Computed values

TaSi [Cmmm]
functional: r²SCAN
frequency of the lowest Γ-point optical mode (negative values denote imaginary frequencies): -96.22 cm^-1

titanium(IV) oxide-II [Pbcn], +1% (100) biaxial strain
functional: GFN1-xTB (tight binding)
remark: doubtful
conduction-band effective mass: 4.35 m_0
observed: unstrained TiO2 (anatase, I41/amd): electron mass 1 m_e (smallest effective mass, slightly oxygen-deficient)